First-principles data

oxygen-vacancy–nitrogen complex near the interface of an amorphous SiO2 film on amorphous InGaZnO4, distance from interface 1 into the amorphous InGaZnO4: 0.8 Å; TASK (remark: one site in one model; includes a wider rearrangement of the stack; the same calculation in HSE06 missed its lab check); Fermi level above the amorphous InGaZnO4 VBM at which charge states +3 and 0 have equal formation energy: 1.06 eV
O_i point defect near the interface of a-Al2O3 on a-InGaZnO4, within amorphous InGaZnO4, 0.5 Å off interface 1, attached to 1 O in charge state q = +2, to 2 Ga and 1 Zn in charge state q = -2; TASK (remark: one site in one model; a metastable level in HSE06; the glass itself may hold the carrier; includes a wider rearrangement of the stack; the defect moves or rebonds away from this site; the same calculation in HSE06 missed its lab check); Fermi level above the amorphous InGaZnO4 VBM at which charge states 0 and -1 have equal formation energy: 0.46 eV